Simulation summary

| formula | space group | method | remark | energy of mixing from TaPd2 and TaAg2 in the Cmcm structure [meV/atom] |
|---|---|---|---|---|
| Ta2AgPd3 | Pm | SevenNet-0 (machine-learned potential) | doubtful: the cell and its end members may not have kept one structure | 1.229 |